Computed values

| compound | system | functional | result |
|---|---|---|---|
| first intermediate in the aqueous cleavage of the Si-Ge bond of SiHF2-GeH3 (a cluster model of SiGe) by F⁻ | 3 further explicit waters, etchant at 1 mol/L, associative path; at this point: adduct | ωB97M-V/SMD//B3LYP-D4 | Si-Ge WBO (bond to leaving group) 0.90; IAO partial charge of the central Si 1.40 e; IAO-derived partial atomic charge on the Ge being displaced 0.11 e |
| third activated complex of the reaction in which HF splits the silicon–germanium bond of SiH(GeH3)2-GeH3 (a cluster mimicking SiGe) in aqueous solution | 3 further explicit waters, etchant at 1 mol/L, associative path; at this point: H transfer | ωB97M-V/SMD//B3LYP-D4 | Si-Ge WBO (bond to leaving group) 0.04; IAO partial charge of the central Si 0.77 e; IAO-derived partial atomic charge on the Ge being displaced -0.13 e |
| first activated complex in the rupture of the Si-Ge bond of the SiGe model cluster Si(GeH3)2(OH)-GeH3 by H2O in aqueous medium | 3 further explicit waters, in pure water, associative path; at this point: Si-O forms and H transfer | ωB97M-V/SMD//B3LYP-D4 | Si-Ge WBO (bond to leaving group) 0.67; IAO partial charge of the central Si 0.87 e; IAO-derived partial atomic charge on the Ge being displaced -0.06 e; forming-bond Si–O Wiberg index 0.45 |
| initial intermediate in aqueous-phase Si–Ge bond breaking by HF2⁻ in the Si(GeH3)3–GeH3 cluster model of SiGe | 3 further explicit waters, etchant at 1 mol/L, associative path; at this point: adduct | ωB97M-V/SMD//B3LYP-D4 | Si-Ge WBO (bond to leaving group) 0.95; IAO partial charge of the central Si 0.32 e; IAO-derived partial atomic charge on the Ge being displaced 0.23 e; bond order (Wiberg) of the new Si–F linkage 0.24 |